GGA-PBEsol gives tetragonal tungsten monoboride (-1.5% uniaxial strain along [001]) a density of states within about 0.2 eV of the Fermi level of 0.298 states/eV per atom, an energy relative to the unstrained cell of 3.701 meV/atom and a uniaxial stress, positive in tension of -7.769 GPa.
GGA-PBE gives BaSc$_{2}$ZrS$_{4}$ [C2/m, no. 12] (+1.5% biaxial strain in the (001) plane, other dimensions held) a density of states within about 0.2 eV of the Fermi level of 0.430 states/eV per atom, an energy relative to the unstrained cell of 5.513 meV/atom and a mean in-plane stress, positive in tension of 2.604 GPa.
GGA-PBEsol gives GePb3 [P-4m2] a density of states within about 0.2 eV of the Fermi level of 0.321 states/eV per atom and a mean Fermi velocity of 6.020 10⁵ m/s.
WC gives TaMoSe$_{2}$Te$_{2}$ [P$\bar{6}$m2, no. 187] a density of states within about 0.2 eV of the Fermi level of 0.784 states/eV per atom.
PBE+rVV10L gives NiAl$_{7}$ [Cmmm, no. 65] (-2% uniaxial strain along [100]) a density of states within about 0.2 eV of the Fermi level of 0.389 states/eV per atom.
r²SCAN predicts that ordered Si$_{0.5}$Sn$_{0.5}$ [Pmma, no. 51] (-0.75% biaxial strain in the (001) plane) (remark: doubtful) has a density of states within about 0.2 eV of the Fermi level of 0.041 states/eV per atom.
MS2 gives hcp ruthenium a density of states within about 0.2 eV of the Fermi level of 0.780 states/eV per atom and a mean Fermi velocity of 6.618 10⁵ m/s.
r²SCAN gives a sheet of ReSeS a density of states within about 0.2 eV of the Fermi level of 0.728 states/eV per atom.